LiTl2TiBr6 (C2/m) | HSE06 hybrid DFT | calculated band gap 2.43 eV
Chevrel-phase Mo6EuSe8 | HSE06 hybrid DFT | calculated band gap 0.00 eV
NaAuS2O8 (No. 14) | HSE06 hybrid DFT | calculated band gap 3.52 eV
FeCl2F2 (No. 65) | HSE06 hybrid DFT | calculated band gap 1.78 eV
Nb3Sr2FrO10 (No. 123) | HSE06 hybrid DFT | calculated band gap 2.87 eV
PuRh2Li3S6 (No. 12) | HSE06 hybrid DFT | calculated band gap 1.68 eV
ordered Y2Se0.25S0.75 (No. 166) | HSE06 hybrid DFT | calculated band gap 0.00 eV
Fe4Nd2Ba2O11 (No. 65) | HSE06 hybrid DFT (remark: 4f levels left out) | calculated band gap 3.35 eV